DFT results

compound  case  theory  remark  result
β-Si$_{3}$N$_{4}$(0001) (NH$_{2}$: 6.0 nm⁻², NH: 6.0 nm⁻²)  band of the symmetric C-H stretch of CH2 bonded to C and N (mixed with the symmetric C-H stretch of CH3 bonded to N; one mode per cell) at the reacting site before the step N-Hf(NH2)(NEtMe)2* + NH3 → N-Hf(NH2)2(NEtMe)* + HNEtMe (earlier: Hf(NEtMe)4 binds at N-H and loses NEtMe as HNEtMe, then NH3 replaces the grafted group's NEtMe with NH2, releasing HNEtMe), 1.5 nm² cell  PBEsol  -  ⟨d⟩ of the stretching bonds 1.118 angstrom
AlN(10-10) with all Al on-top sites singly occupied by NH$_{2}$ and all N on-top sites by H  band of the Al-N stretch of NH2 bonded to Al (one mode per cell) at the reacting site after the step N-H* + SiMe3(NMe2) → N-SiMe3* + HNMe2, 0.9 nm² cell  PBEsol  the product may have lower forms  ⟨d⟩ of the stretching bonds 1.840 angstrom
2×1-reconstructed (100) face of germanium with one hydrogen atom chemisorbed on every dimer atom  band of the Ge-N stretch of N bonded to two C and Ge (mixed with the skeletal bend at N bonded to two C and Ge; the higher in wavenumber of 2 such; one mode per cell) at the reacting site after the step Ge-H* + Hf(NEtMe)4 → Ge-NEtMe* + HfH(NEtMe)3, 1.3 nm² cell  PBEsol  the product may have lower forms  ⟨d⟩ of the stretching bonds 1.858 angstrom
Si(100)-(2×1), with one H on each dimer atom  band of the C-N stretch of N bonded to C and Mo (mixed with the Mo-N stretch of N bonded to C and Mo; the 3rd highest in wavenumber of 3 such; 2 modes per cell) at the reacting site after the step Si-H* + Mo(NtBu)2(NMe2)2 → Si-Mo(NtBu)2(NMe2)* + HNMe2, 1.2 nm² cell  PBEsol  the product may have lower forms  ⟨d⟩ of the stretching bonds 1.444 angstrom
(101) surface of α-cristobalite SiO$_{2}$ with 4.9 Q³ silanols/nm²  band of the O-H stretch of OH bonded to Si (one mode per cell) at the reacting site before the step O-SiMe3* + Sn(NMe2)4 → O-Sn(NMe2)3* + SiMe3(NMe2) (earlier: SiMe3(NMe2) binds at O-H and loses NMe2 as HNMe2), 1.6 nm² cell  rev-vdW-DF2  -  ⟨d⟩ of the stretching bonds 0.974 angstrom
pristine W(110) slab  band of the antisymmetric W-O stretch of O bonded to three W (2 modes per cell) at the reacting site after the step MoO2Cl2 → MoOCl2* + O*, 1.1 nm² cell  r2SCAN+rVV10  the product may have lower forms  ⟨d⟩ of the stretching bonds 2.070 angstrom; bond-projected interatomic force constant in Cartesian coordinates 7.1 eV/Å²
Ir(111), with a quarter layer of O in fcc hollows (2×2)  band of the C-H stretch of CH bonded to two C and Ru (5 modes per cell) at the reacting site after the step RuCp2 → Ru(C5H5)* + C5H5*, 1.0 nm² cell  PBEsol  the product may have lower forms  ⟨d⟩ of the stretching bonds 1.091 angstrom
hydroxyl-terminated hexagonal La$_{2}$O$_{3}$(0001) with a surface OH density of 10.0 nm⁻²  band of the La-O stretch of OH bonded to two La and Mo (mixed with the antisymmetric La-O stretch of O bonded to three La and Mo; one mode per cell) at the reacting site after the step O-H* + MoO2Cl2 → O-MoO2Cl* + HCl, 1.2 nm² cell  rev-vdW-DF2  one of several forms of this termination; the product may have lower forms  ⟨d⟩ of the stretching bonds 2.620 angstrom
hydroxylated α-Al$_{2}$O$_{3}$(0001) surface with 15.3 bridging OH groups per nm²  band of the symmetric C-H stretch of CH3 bonded to O (2 modes per cell) at the reacting site after the step O-H* + SiPh(OMe)3 → O-SiPh(OMe)2* + MeOH, 1.4 nm² cell  rev-vdW-DF2  the product may have lower forms  ⟨d⟩ of the stretching bonds 1.104 angstrom
pristine Rh(111) slab  band of the symmetric C-H stretch of CH3 bonded to C (the lower in wavenumber of 2 such; one mode per cell) at the reacting site after the step ZnEt2 → ZnEt* + Et*, 1.0 nm² cell  PBEsol  the product may have lower forms  ⟨d⟩ of the stretching bonds 1.137 angstrom
amorphous InGaZnO$_{4}$ surface model (OH coverage = 6.9 nm⁻²)  band of the Al-O stretch of O bonded to Al, Ga and In (mixed with the In-O stretch of O bonded to Al, Ga and In; the lower in wavenumber of 2 such; one mode per cell) at the reacting site after the step O-H* + O-AlMe2* → (O)2AlMe* + CH4 (earlier: AlMe3 monomer binds at O-H and loses Me as CH4), 1.2 nm² cell  PBEsol  one small patch, and a learned potential made the glass; another conformer than in r2SCAN+rVV10; the product may have lower forms  ⟨d⟩ of the stretching bonds 1.844 angstrom
pristine Ru(0001) slab  band of the symmetric C-H stretch of CH3 bonded to three Ru (one mode per cell) at the reacting site after the step SiMe3* → SiMe2* + Me* (earlier: SiMe3(NMe2) dissociates at its bond to NMe2), 1.0 nm² cell  rev-vdW-DF2  the product may have lower forms  ⟨d⟩ of the stretching bonds 1.125 angstrom
aminated monoclinic HfO2(001), with 3.8 bridging NH2 and 3.8 bridging OH per nm²  band of the O-H stretch of hydrogen-bonded OH bonded to three Hf (one mode per cell) at the reacting site after the step N-H* + HfCl4 → N-HfCl3* + HCl, 1.1 nm² cell  r2SCAN+rVV10  the product may have lower forms  ⟨d⟩ of the stretching bonds 0.976 angstrom; bond-projected interatomic force constant in Cartesian coordinates 41.8 eV/Å²; d(H···O) 2.04 angstrom
bare Mo(110)  band of the Ti-Cl stretch of Cl bonded to Mo and Ti (one mode per cell) at the reacting site before the step TiCl2* → TiCl* + Cl* (earlier: TiCl4 dissociates at its bond to Cl, then the fragment gives Cl to the face), 1.1 nm² cell  r2SCAN+rVV10  -  ⟨d⟩ of the stretching bonds 2.318 angstrom; bond-projected interatomic force constant in Cartesian coordinates 7.8 eV/Å²; relative contribution of the named vibration to the band 67 %
pristine Al(111) slab  band of the C-O stretch of CO bonded to Mo (the lower in wavenumber of 2 such; 4 modes per cell) at the reacting site after the step Mo(CO)6 → Mo(CO)5* + CO*, 1.1 nm² cell  PBEsol  the product may have lower forms  ⟨d⟩ of the stretching bonds 1.158 angstrom
clean GaAs(110)  band of the antisymmetric Mo-O stretch of O bonded to Ga and Mo (one mode per cell) at the reacting site after the step MoO2Cl2 → MoO2Cl* + Cl*, 1.4 nm² cell  PBEsol  the product may have lower forms  ⟨d⟩ of the stretching bonds 1.732 angstrom